Computed values

CdMgSe2 (P3m1, #156), neutral interstitial hydrogen, pure-element reservoirs, 36-atom supercell by PET-OMat-S+D3(BJ) (machine-learned potential) => energy of formation 1.56 eV
Mo3WS4Se4 (P3m1, #156), neutral molybdenum monovacancy (next to 6 Se), pure-element reservoirs, 36-atom supercell by PBE+D3(BJ) => energy of formation 5.24 eV
Ba2CuO3 (Immm), neutral Ba vacancy, 30-atom cell, from the pure elements by MACE-MPA-0 (machine-learned potential) => energy of formation 5.29 eV
AlSrSi (P-6m2, #187), neutral strontium monovacancy, pure-element reservoirs, 24-atom supercell by RPBE (remark: doubtful: it includes the strain energy of another functional's geometry) => energy of formation 2.33 eV
Sn2NiCu5 (Pmm2, #25), neutral copper monovacancy (site 2 of 3), pure-element reservoirs, 32-atom supercell by r²SCAN+rVV10 (remark: doubtful: it includes the strain energy of another functional's geometry) => energy of formation 0.70 eV
MnSiO4 (Cmmm, #65), neutral silicon monovacancy, pure-element reservoirs, 36-atom supercell by DFT (LDA) (remark: doubtful: it includes the strain energy of another functional's geometry) => energy of formation 12.15 eV
Cd4ZnTe5 (Cm), neutral Te vacancy (site 2 of 5), 30-atom cell, from the pure elements by DFT-r2SCAN => energy of formation 2.84 eV
NbVO5 (P1), neutral O vacancy (next to 1 Nb and 2 V), 28-atom cell, from the pure elements by DFT-PBE => energy of formation 2.29 eV
PdPt7GeSi7 (Pm, #6), neutral silicon monovacancy (site 4 of 5), pure-element reservoirs, 32-atom supercell by rev-vdW-DF2 (remark: doubtful: it includes the strain energy of another functional's geometry) => energy of formation 0.97 eV
Nb3S4 (P63/m, #176), neutral interstitial helium, sulfur-rich, 28 atoms/cell by DFT-r2SCAN => energy of formation 0.01 eV
MoSiC2 (P63mc, #186), neutral carbon self-interstitial, pure-element reservoirs, 32-atom supercell by PET-OMat-S (machine-learned potential) => energy of formation 1.95 eV
Al5GaN6 (R3, #146), neutral gallium on the aluminum site (site 3 of 3), pure-element reservoirs, 48-atom supercell by PET-OMat-S (machine-learned potential) => energy of formation 1.94 eV
nickeline (NiAs) (P63/mmc, #194), neutral nickel monovacancy, nickel-rich, 32 atoms/cell by DFT-r2SCAN => energy of formation 0.77 eV
ZB GaAs, neutral arsenic on the gallium site, arsenic-rich, 32 atoms/cell by SevenNet-l3i5 (machine-learned potential) => energy of formation 0.41 eV
HgCd5S6 (P3m1, #156), neutral cadmium monovacancy (site 4 of 5), pure-element reservoirs, 36-atom supercell by PET-OMat-S (machine-learned potential) => energy of formation 3.59 eV
Ta4N5 (I4/m, #87), neutral nitrogen monovacancy (5-fold site), tantalum-rich, 36 atoms/cell by DFT (LDA) (remark: doubtful: it includes the strain energy of another functional's geometry) => energy of formation 0.84 eV